Simulation summary

formula  space group  functional  hull distance [meV/atom]  mass density [g/cc]
V₂CaO₄  P1  r2SCAN+U  85  4.04